DFT results

| crystal | symmetry | case | functional | remark | result |
|---|---|---|---|---|---|
| gas-phase ion-pair formation e⁻ + PH(tBu) → PH⁻ + tBu⁺ + e⁻ | - | - | PBE0-D3(BJ)//ωB97X-D3(BJ) | not checked against measurements | 0 K thermochemical limit for the reaction 8.27 eV |
| elementary step CHOH* + * → CH* + OH* on Si-terminated TaSi2(10-12) | - | - | harmonic transition-state theory on r2SCAN+rVV10//rev-vdW-DF2 | the same calculation in rev-vdW-DF2 missed its lab check on barriers; the surface itself rearranges | log10(k_1/s⁻¹), forward step, T = 200 °C 8.2; log10(k_1/s⁻¹), forward step, T = 300 °C 9.1; log10(k_1/s⁻¹), forward step, T = 400 °C 9.7 |
| reaction C2HCl3(g) → CHClCCl(g) + Cl(g) | - | parent molecule: trichloroethylene | r2SCAN-D4//ωB97X-D3(BJ) | not checked against measurements | BDE at 0 K 3.66 eV |
| Y2CuGe6 | Amm2 | r2SCAN structure, axes b < a < c | LAK + Boltzmann transport with a constant mean free path | the same calculation in r2SCAN missed its lab check | apparent carrier density 1/(e·abs(⟨R_H⟩)) at 295 K 0.811 ×10²² cm⁻³; Hall mobility μ_H at 295 K per nanometer of mean free path 2.99 cm²/(V s) |
| single gas-phase pair of neutral Mn and Re atoms | - | lowest electronic state found, head-on collision, vs. center-of-mass energy | scalar-relativistic CCSD(T) | not checked against measurements; lacks spin-orbit coupling, which matters here | minimum internuclear distance at a collision energy of 10 eV 1.465 Å; minimum internuclear distance at a collision energy of 30 eV 1.273 Å |
| polar o-ZrO2 with 3.12% of the cations replaced by Ba and 1.56% of the O sites left vacant as compensation | - | (111)-oriented film at -1% biaxial strain, single Zr31BaO63 special quasirandom structure | GGA-PBEsol | not checked against measurements | lattice parameter a 5.253 Å; lattice constant b 5.034 Å; c-axis lattice constant 5.077 Å |
| ZrOCl⁺ formation from gas-phase ZrOCl2 (e⁻ + ZrOCl2 → ZrOCl⁺ + Cl + 2e⁻) | - | - | PBE0-D3(BJ)//ωB97X-D3(BJ) | not checked against measurements | 0 K thermochemical limit for the reaction 12.20 eV |
| CH3/t-WSi2(112) (Si-terminated) | - | - | RPBE//rev-vdW-DF2 | the same calculation in rev-vdW-DF2 missed its lab check on binding energies | Gibbs free energy change on adsorption (harmonic) at 200 °C and 10 Pa -1.30 eV; Gibbs free energy change on adsorption (harmonic) at 300 °C and 10 Pa -1.06 eV; Gibbs free energy change on adsorption (harmonic) at 400 °C and 10 Pa -0.83 eV |
| monoclinic (P21/c) HfO2 with Ti on 6.25% of the cation sites | - | clamped to the polar phase's (001) plane at -2% biaxial strain, in its own lowest orientation, one quasi-random Hf30Ti2O64 cell | r²SCAN | not checked against measurements | relative energy with respect to the ferroelectric Pca2_1 film -57.1 meV per formula unit |
| clean (111) facet of Cu | - | (cyclopentadienyl)tris(dimethylamido)hafnium adsorbed on a full inhibitor layer of benzotriazole (bound by benzotriazole → C6H4N3* + ½ H2; 4.7 per nm²), supercell area of 1.48 nm² | r2SCAN+rVV10 | not checked against measurements | adsorption energy for molecular (undissociated) adsorption, negative if favorable -0.65 eV |
| t-phase HfO2 (space group P42/nmc) with 6.25 cation% Si | - | epitaxial constraint: polar phase (001), biaxial strain -2%, orientation of lowest energy for this phase, 1 SQS, Hf30Si2O64 | r2SCAN+rVV10 | the tetragonal cell is distorted, and is tetragonal only on average | crystal density 10.145 g/cc; effective IR-active phonon frequency 270 cm^-1 |
| Co(tmeda)Cl2 adsorbed on Co(0001) | - | tmeda: tetramethylethylenediamine | optB88-vdW//rev-vdW-DF2 | the same calculation in rev-vdW-DF2 missed its lab check; a bond is so stretched that an adsorbate may be little more than its pieces; some starts fell apart, so it may be short-lived | adsorption energy E_ads (negative = bound) -3.10 eV; ΔE_form, energy zero set by solid Co and CH4, NH3, HCl and H2 gases 1.72 eV |
| clean Si(001)-(2×1) apart from the reaction site | - | reaction PH* → P* + H* (decomposition of an adsorbed fragment; the group's H moves to a surface Si atom that is bonded to its site) bridging neighbouring atoms of two dimers in one row (Si and Si), surface supercell of 2.36 nm² | r2SCAN+rVV10 | a state with two lone dangling bonds may have a lower, spin-polarized form; other bonds change too; the path was followed in a higher electronic state; the surface rearranged as it relaxed | zero-point correction to ΔE_rxn 0.02 eV |
| hexagonal gallium(III) nitride | - | complex formed by a gallium vacancy defect and an oxygen substitutional on nitrogen, minimum-energy configuration at every charge state | HSE | the spin is unsure; not checked against measurements | CTL (0/-1) referenced to the valence band edge, cell volume changed hydrostatically by -1.5% 1.443 eV; CTL (0/-1) referenced to the valence band edge, cell volume changed hydrostatically by +1.5% 1.455 eV; (0/-1) charge transition level above the VBM at -2% biaxial strain in the (001) plane 1.348 eV; (0/-1) charge transition level above the VBM at +2% biaxial strain in the (001) plane 1.382 eV; (0/-1) charge transition level above the VBM at -1% strain under uniaxial stress along [100], most favorable defect orientation 1.394 eV; (0/-1) charge transition level above the VBM at +1% strain under uniaxial stress along [100], most favorable defect orientation 1.420 eV |
| the reaction CH3CH* → CH2CH* + H* on Mo/N-terminated β-Mo2N(001) | - | - | harmonic transition-state theory on r2SCAN+rVV10//rev-vdW-DF2 | the same calculation in rev-vdW-DF2 missed its lab check on barriers | log10(k_1/s⁻¹), forward step, T = 200 °C 8.9; log10(k_1/s⁻¹), forward step, T = 300 °C 9.6; log10(k_1/s⁻¹), forward step, T = 400 °C 10.1; log10(k_rev/s⁻¹) at 300 °C, per site at unit coverages 6.0 |
| single gas-phase pair of neutral H and Li atoms | - | lowest electronic state found, relative to the separated-atom limit | scalar-relativistic CCSD(T) | not checked against measurements; less sure, as one determinant describes the pair poorly | two-body interaction energy at 0.25 Å separation 64.61 eV; two-body interaction energy at 0.3 Å separation 47.44 eV; two-body interaction energy at 0.35 Å separation 36.49 eV; two-body interaction energy at 0.4 Å separation 28.88 eV; two-body interaction energy at 0.45 Å separation 23.14 eV |
| In/Ta co-doped tetragonal Hf0.5Zr0.5O2 (P42/nmc) with 6.25% In and 6.25% Ta on the cation sites | - | fully relaxed, single Hf14Zr14In2Ta2O64 SQS | GGA-PBEsol | not checked against measurements | tr(ε_∞)/3 5.39 |
| fcc Ir(111) / ~10 Å melt-quenched Ta3SiN2 / fcc Ir(111) junction | - | lowest-E of 3 small samples, bottom → top, close-packed rows ∥, leads aligned | r²SCAN | a learned potential made the glass | average QTAIM (Bader) charge of the interlayer Ta atoms 1.55 e; average QTAIM (Bader) charge of the interlayer Si atoms 0.08 e; average QTAIM (Bader) charge of the interlayer N atoms -1.73 e |
| an isolated pair of neutral Be and Ni atoms | - | lowest electronic state found, relative to the separate atoms | scalar-relativistic MP2 | not checked against measurements | two-body interaction energy at 0.1 Å separation 8025.6 eV; two-body interaction energy at 0.125 Å separation 5604.0 eV; two-body interaction energy at 0.15 Å separation 4092.6 eV; two-body interaction energy at 0.2 Å separation 2350.1 eV; two-body interaction energy at 0.25 Å separation 1440.5 eV; two-body interaction energy at 0.3 Å separation 933.0 eV |
| reaction Si(CH3)(OCH(CH2N(CH3)2)(CH3))* → SiOCH(CH2N(CH3)2)(CH3)* + CH3* on Ni(111) | - | - | harmonic transition-state theory on optB88-vdW//rev-vdW-DF2 | the same calculation in rev-vdW-DF2 missed its lab check on barriers | log10(k_1/s⁻¹), forward step, T = 200 °C 1.7; log10(k_1/s⁻¹), forward step, T = 300 °C 3.6; log10(k_1/s⁻¹), forward step, T = 400 °C 5.0; log10(k_rev/s⁻¹) at 300 °C, per site at unit coverages 7.0 |
| EtSH adsorbed on a free monolayer of MoS2, with one top S in 16 missing | - | coverage 0.72 per nm², intact | r2SCAN+rVV10 | - | surface deformation energy 0.36 eV; distortion energy of the adsorbate, E_dist,ads 0.26 eV; E_int between the deformed adsorbate and surface -1.14 eV; change in nonlocal dispersion energy on adsorption -0.45 eV |
| 4-formula-unit SrTiO3 perovskite supercell with 1 Zr substituted for Ti | - | P1 film in (001) orientation, strained -1% along both in-plane directions, a ≤ b in the pseudocubic basis | GGA-PBEsol | the same calculation in PBEsol on the r2SCAN+rVV10 structure missed its lab check; for one orientation of the dopants; its symmetry isn't settled | optical dielectric constant ε_opt (E ∥ a) 5.69; ε_∞ (E ∥ b) 5.69; clamped-ion dielectric constant in the c direction 5.48 |
| amorphous Al2O3 surface bearing 7.2 OH groups per nm² | - | reaction O-H* + GaMe3 → O-GaMe2* + CH4 (GaMe3 = trimethylgallium) at a full inhibitor layer of (dimethylamino)trimethylsilane (bound by SiMe3(NMe2) + H* → SiC3H9* + C2H7N; 2.7 per nm²), supercell area 1.11 nm², p_gas = 10 Pa | transition-state theory on r2SCAN+rVV10 | not checked against measurements; one patch of a glass that a learned potential made; the slab has a lower form; with estimated vibrations | Arrhenius activation energy for reaction from the adsorbed state (250 °C) 0.82 eV; log10 of the first-order pre-exponential factor for reaction of the adsorbed species in s⁻¹ at 250 °C 10.0; log10 k_fwd (k_fwd in s⁻¹, adsorbed reactant) at 250 °C 2.1; common logarithm of the rate coefficient for the reverse process (per second) at 250 °C -6.2; E_a,des of the gaseous product at 250 °C (Arrhenius) 0.06 eV; log10 of the prefactor of desorption of the gaseous product in s⁻¹ at 250 °C 12.5 |
| BiPd | P63/mmc | geometry optimized at the r²SCAN level | r2SCAN+SOC + Boltzmann transport with a constant mean free path | not checked against measurements | orbital MR (B ⊥ I, Bλ = 100 T nm, three-axis average) 0.85 %; orbital MR (B ⊥ I, Bλ = 1000 T nm, three-axis average) 30 %; relative resistivity change from orbital motion in a longitudinal magnetic field, averaged over three axes at Bℓ = 100 T nm 0.33 %; relative resistivity change from orbital motion in a longitudinal magnetic field, averaged over three axes at Bℓ = 1000 T nm 11 % |
| carbon-doped oxide (SiCOH) with one CH3 per Si (amorphous Si22C22O33H66 model) | - | one N2 molecule, most stable site in a single supercell, center 2.39 Å from the nearest unperturbed host atom, shortest guest–host distance d(N–H) = 2.76 Å | rev-vdW-DF2 on r2SCAN+rVV10 geometries | not checked against measurements; the glass is a bond-switching model | gas insertion energy E_ins (w.r.t. the free gas, negative for binding) -0.19 eV |
| bixbyite In2O3 | Ia-3 | Ga on In's site, S6-symmetric In site, neutral, 1e20 defects/cm³ | HSE06 (partly with r2SCAN force constants) + T-matrix and Boltzmann transport | the same calculation in r2SCAN missed its lab check | mean defect scattering rate of 0.5 THz phonons 0.0043 ns⁻¹; mean defect scattering rate of 1 THz phonons 0.072 ns⁻¹; mean defect scattering rate of 1.5 THz phonons 0.40 ns⁻¹; mean defect scattering rate of 2 THz phonons 1.5 ns⁻¹; mean defect scattering rate of 3 THz phonons 15 ns⁻¹; mean defect scattering rate of 4 THz phonons 21 ns⁻¹ |
| dissociation of adsorbed CH3N into adsorbed CH2N and an adsorbed H atom on Si-terminated IrSi(011) (axes b < a < c) | - | - | r2SCAN+rVV10//rev-vdW-DF2 | the same calculation in rev-vdW-DF2 missed its lab check | intrinsic activation energy of the surface step, from the adsorbed reactant 0.34 eV |
| gaseous SeMeCl | - | name: chloro(methyl)selenium | ωB97M-V without VV10//ωB97X-D3(BJ) | - | μ 2.25 D |
| HfO2 in the tetragonal P42/nmc structure with Ca replacing 3.12% of the cations, charge-balanced by vacancies on 1.56% of the O sites | - | epitaxial constraint: polar phase (001), biaxial strain -2%, orientation of lowest energy for this phase, 1 SQS, Hf31CaO63 | DFT-LDA | not checked against measurements | shortest axis of the pseudocubic unit cell 4.881 Å; length of the middle pseudocubic axis 5.052 Å; longest edge of the pseudocubic cell 5.082 Å |
| alpha-quartz silicon dioxide | P3221 | complex formed by a carbon substitutional on oxygen and an aluminum substitutional on silicon, charge +1, C1 symmetry, atom: the defect's C, with 1 O, 1 Si and 1 Al as neighbours | r²SCAN | - | largest eigenvalue of the on-site force-constant matrix (all other atoms held fixed) 59.0 eV/Å²; self-force constant along the middle principal axis with the rest of the lattice frozen 23.6 eV/Å²; self-force constant along the softest principal axis with the rest of the lattice frozen 11.3 eV/Å² |
| a-InGaZnO4 obtained at a quenching rate of 3 K ps⁻¹ | - | O atom (bonded to 2 In, 1 Ga and 1 Zn; 3.01 Å from the defect) at an O vacancy (charge 0; the missing O was bonded to 2 In and 1 Ga; nearest metals Ga at 1.6 Å, In at 1.8 Å, In at 2.4 Å, Ga at 3.3 Å and Zn at 3.4 Å) | r²SCAN | such values missed their lab check; a learned potential made the glass | C_Q (e²qQ/h) of ¹⁷O -2.86 MHz; electric field gradient asymmetry parameter 0.70 |
| reaction CH3NC(CH3)NCH* + O* → CH3NC(CH3)NC* + OH* on the Rh(111) surface | - | - | rev-vdW-DF2 | this method missed its lab check | activation energy E_a (reference: reactants adsorbed separately) 1.53 eV |